First-principles data

## amorphous In-Ga-Zn-O (In:Ga:Zn = 1:2:1), O atom (bonded to 2 Ga and 1 Zn at 1.80 to 1.95 Å), pristine, quenched model 3
r²SCAN results
remark: such values missed their lab check; a learned potential made the glass
electric quadrupole coupling constant C_Q of the O-17 nucleus: 5.19 MHz
η (EFG): 0.30

## In2O3 (amorphous), O atom (bonded to 3 In at 2.04 to 2.09 Å), pristine, quenched model 2
r2SCAN with semicore states results
remark: such values missed their lab check; a learned potential made the glass
electric quadrupole coupling constant C_Q of the O-17 nucleus: 5.31 MHz

## amorphous InGaZnO4 with a low mass density of 5.53 g cm⁻³, O atom (bonded to 2 Ga and 1 Zn; 3.26 Å from the defect) at interstitial H (charge -1; as H on metal; nearest metals Zn at 1.6 Å, Zn at 2.0 Å, Zn at 2.6 Å, Ga at 3.1 Å and Ga at 3.2 Å)
HSE06 on r2SCAN geometries results
remark: such values missed their lab check; a learned potential made the glass; usually not the lowest form at this charge
electric quadrupole coupling constant C_Q of the O-17 nucleus: 4.96 MHz

## amorphous In-Ga-Zn-O (In:Ga:Zn = 3:1:1), O atom (bonded to 2 In and 2 Ga at 1.87 to 2.56 Å), pristine, quenched model 2
LAK on r2SCAN geometries results
remark: such values missed their lab check; a learned potential made the glass
electric quadrupole coupling constant C_Q of the O-17 nucleus: 4.20 MHz